Calculated properties

Q: What does GGA-PBEsol give for Er3AuGeS7 [P63]?
A: The least principal strain coefficient in a field along the polar axis is -9.1 pC/N, the largest coupling of a shear thickness vibration is 10.2 %, the largest transverse coefficient e31,f of a clamped film is 1.12 C/m² and the largest harvesting figure e31,f²/ε is 6.8 GPa.

Q: What does r²SCAN give for LiGeBr3 [R3c]?
A: The least principal strain coefficient in a field along the polar axis is 10.5 pC/N, the largest coupling of a shear thickness vibration is 20.1 %, the largest transverse coefficient e31,f of a clamped film is 0.28 C/m² and the largest harvesting figure e31,f²/ε is 1.0 GPa.

Task: estimate the GGA-PBEsol result for BeSnF4 [Pmn21].
Answer: least principal strain coefficient in a field along the polar axis 3.2 pC/N, largest coupling of a shear thickness vibration 38.1 %, largest transverse coefficient e31,f of a clamped film 0.46 C/m² and largest harvesting figure e31,f²/ε 3.1 GPa

Q: What does r²SCAN+rVV10 give for Cs2TeSe2 [Cmc21]?
A: The least principal strain coefficient in a field along the polar axis is -4.9 pC/N, the largest coupling of a shear thickness vibration is 7.1 %, the largest transverse coefficient e31,f of a clamped film is 0.23 C/m² and the largest harvesting figure e31,f²/ε is 0.7 GPa.

Q: What does r²SCAN give for Na₂BiCuCl₆ [R3]?
A: The least principal strain coefficient in a field along the polar axis is -2.3 pC/N, the largest coupling of a shear thickness vibration is 2.4 %, the largest transverse coefficient e31,f of a clamped film is 0.12 C/m² and the largest harvesting figure e31,f²/ε is 0.2 GPa.

Task: estimate the r²SCAN result for Ca₇Mg₅Te₄O₂₄ [R3].
Answer: least principal strain coefficient in a field along the polar axis -3.2 pC/N, largest coupling of a shear thickness vibration 11.7 %, largest transverse coefficient e31,f of a clamped film 1.03 C/m² and largest harvesting figure e31,f²/ε 6.3 GPa

Task: estimate the GGA-PBEsol result for Na₇(HPO₄)₂(PO₄) [Pmn2₁].
Answer: least principal strain coefficient in a field along the polar axis -10.7 pC/N, largest coupling of a shear thickness vibration 14.6 %, largest transverse coefficient e31,f of a clamped film 0.74 C/m² and largest harvesting figure e31,f²/ε 5.5 GPa